Computed values

Ti$_5$Se$_3$S (No. 8) was studied in PBEsol, where its electronic DOS in a window of about ±0.2 eV centered on the Fermi energy equals 0.722 states/eV per atom.
Within rVV10, Sn$_2$VMo$_2$Te$_{10}$ (No. 164) is found to have an electronic DOS in a window of about ±0.4 eV centered on the Fermi energy of 0.874 states/eV per atom, an electron spin polarization in an energy window around E$_F$ of 15.19 % and a maximum atom-resolved spin moment of 1.588 μB.
Within PET-OMat-S (machine-learned potential), CaSrPBr (No. 160) is found to have a cell volume per atom of 30.0 Å^3/atom.
Within HSE06, Lu$_6$Ga$_2$N (No. 225) is found to have a Poisson's ratio (Hill) of 0.239, a longitudinal wave velocity of the polycrystalline aggregate of 3.594 km/s, a polycrystalline transverse sound velocity of 2.103 km/s and a Debye temperature from elastic wave velocities of 246.5 K.
Within PBEsol, U3Si (I4/mcm) (+1.6% biaxial strain in the (100) plane) is found to have an electronic DOS in a window of about ±0.2 eV centered on the Fermi energy of 2.205 states/eV per atom, an E$_{strain}$ of 9.615 meV/atom and an average in-plane normal stress (+ tensile, − compressive) of 4.953 GPa.
Within r2SCAN, V3Ni (Pm-3n) (-1% uniaxial strain along [111]) is found to have a cell volume per atom of 12.5 Å^3/atom.
Within PBEsol, Pt$_3$Cu$_4$Sn (No. 12) (remark: without LO-TO splitting) is found to have a highest Γ-point phonon frequency of 223 1/cm.
ScTaO$_4$ (No. 1) was studied in PBEsol, where its electron band mass equals 1.87 mₑ.
Within PBEsol, FePd2Au (R-3m) is found to have a unit cell dimension a of 2.757 Å, a c of 26.56 Å, a crystal density of 13.27 g/cm^3 and an average nearest-neighbour interatomic distance of 2.631 Å.
Within r2SCAN, RuTeSe (No. 10) (on the lattice of FeTeSe) is found to have an average nearest-neighbour interatomic distance of 2.461 Å and a mean distance d$_{avg}$ of the 6 nearest atoms from the Ru site of 2.484 Å.
Within PBEsol+DMFT, Mn$_4$FeNi$_3$ (No. 47) (+1% uniaxial strain along [010]) is found to have a largest paramagnetic-state d-shell local moment at long times of 3.502 μB and a largest unscreened (instantaneous) d-shell local moment of 3.661 μB.
Within r2SCAN, HfSc$_5$Ru$_8$In$_2$ (No. 10) is found to have a Debye temperature from elastic wave velocities of 373.3 K.
VIr7 (P-6m2) was studied in SevenNet-l3i5 (machine-learned potential) (remark: without LO-TO splitting), where its highest Γ-point phonon frequency equals 212 1/cm.
C6H10INPbS2 (P-1) was studied in vdW-DF3-opt1, where its hole effective mass m$_h$* harmonically averaged over directions equals 2.164 mₑ.
Within LDA, ZrSnSi$_2$O$_8$ (No. 82) (+3% biaxial strain in the (001) plane) is found to have a calculated smallest direct gap of 2.598 eV.
Within r2SCAN+rVV10, Sr$_2$CoO$_3$Cl (No. 129) (spins ferromagnetic) (remark: doubtful: the run may have ended in a false, metastable or unconverged electronic or spin state) is found to have a formation enthalpy of -2.46 eV atom⁻¹.
CoAu$_7$ (No. 225) was studied in r2SCAN (remark: not the ground state), where its cell volume per atom equals 17.0 Å^3/atom.
Within HSEsol, LuCuHgAs2 (P3m1) is found to have a calculated smallest direct gap of 0.225 eV.
C$_8$H$_9$NSe (No. 2) was studied in GW (G0W0@r2SCAN), where its calculated bandgap energy equals 4.22 eV.
CoPt3Ni2Si3 (Imm2) (+0.5% uniaxial strain along [001]) was studied in PBEsol, where its electronic DOS in a window of about ±0.2 eV centered on the Fermi energy equals 0.699 states/eV per atom, its E$_{strain}$ equals 0.240 meV/atom and its axial stress under uniaxial loading (tensile positive) equals 0.961 GPa.
Si2C3 (Imma) (+2.4% biaxial strain in the (010) plane, other dimensions held) was studied in r2SCAN+D3(BJ), where its E$_{strain}$ equals 23.99 meV/atom and its average in-plane normal stress (+ tensile, − compressive) equals 13.88 GPa.
beta-Sn (No. 141) (-1.2% uniaxial strain along [001]) was studied in GFN1-xTB (tight binding), where its E$_{strain}$ equals 2.707 meV/atom and its axial stress under uniaxial loading (tensile positive) equals -3.645 GPa.
Within PET-OMat-S (machine-learned potential), AuInGeSe2S2 (C2) (+1.6% uniaxial strain along [100]) is found to have an E$_{strain}$ of 1.416 meV/atom and an axial stress under uniaxial loading (tensile positive) of 1.047 GPa.
Within r2SCAN+D3(BJ), Bi$_4$Sb$_2$Te$_9$ (No. 8) is found to have a cell volume per atom of 34.2 Å^3/atom.